Computed values

Compound & Case & Functional & Remark & Common logarithm of the forward rate coefficient in s⁻¹, with zero-point correction, at 125 °C & Common logarithm of the forward rate coefficient in s⁻¹, with zero-point correction, at 400 °C & log10 of the ZPE-corrected reverse rate constant in s⁻¹ at 125 °C & log10 of the ZPE-corrected reverse rate constant in s⁻¹ at 400 °C \\
\hline
threefold-coordinated Si with two O and one Si neighbours and an unpaired dangling bond, near the SiO2/Si(001) interface (model 2) & 0.9 Å into the amorphous SiO2 from interface 1, total charge 0, reaction: Si-H → bare Si + H on a nearby anion & RPBE + transition-state theory with a kT/h prefactor & one path at one site in one model; a route with other bond changes is lower; the same calculation in HSE06 missed its lab check & -27.5 & -10.8 & 2.8 & 7.2 \\